Pd₃PtGe₂Si₂ (Pm) | GGA-PBEsol | mass density 9.728 g/cm³ | average nearest-neighbor distance 2.461 Å | a-axis lattice constant 5.671 Å | unit-cell parameter b 3.535 Å | c lattice constant 6.096 Å | conventional unit-cell parameter β 90.05 °
InGaP₂N₄O₂ (P1) | GGA-PBEsol | mass density 4.451 g/cm³ | average nearest-neighbor distance 1.677 Å | a-axis lattice constant 5.193 Å | unit-cell parameter b 5.211 Å | c lattice constant 5.215 Å | average distance between Ga and its 4 nearest neighbours 1.896 Å
GeC3 (P-4m2) | GGA-PBE | mass density 5.180 g/cm³ | average nearest-neighbor distance 1.729 Å | average distance between Ge and its 4 nearest neighbours 1.914 Å | average distance between C and its 4 nearest neighbours 1.749 Å
Cd₃HgZnTe₅ (P1) | GGA-PBEsol | mass density 6.261 g/cm³ | average nearest-neighbor distance 2.739 Å | a-axis lattice constant 7.848 Å | unit-cell parameter b 9.054 Å | c lattice constant 10.15 Å | average distance between Cd and its 4 nearest neighbours 2.806 Å
Ba₂SrCl₆ (P6̄2m) | GGA-PBEsol | mass density 3.961 g/cm³ | average nearest-neighbor distance 3.065 Å | a-axis lattice constant 7.932 Å | c lattice constant 4.423 Å | average distance between Ba and its 9 nearest neighbours 3.193 Å | average distance between Sr and its 9 nearest neighbours 3.047 Å
3C-SiC | GGA-PBEsol | mass density 3.227 g/cm³ | average nearest-neighbor distance 1.885 Å | average distance between C and its 4 nearest neighbours 1.885 Å | average distance between Si and its 4 nearest neighbours 1.885 Å [expt.: density = 3.217 g/cm³ (β, zincblende, x-ray)]
Fe4CoNi3Al8 (Pm-3m) | GGA-PBE | mass density 5.923 g/cm³ | average nearest-neighbor distance 2.473 Å | a-axis lattice constant 5.739 Å | average distance between Ni and its 8 nearest neighbours 2.493 Å | average distance between Co and its 8 nearest neighbours 2.461 Å
L12 Pd₃Au | r²SCAN | mass density 13.78 g/cm³ | average nearest-neighbor distance 2.802 Å | a-axis lattice constant 3.962 Å | average distance between Au and its 12 nearest neighbours 2.802 Å | average distance between Pd and its 12 nearest neighbours 2.802 Å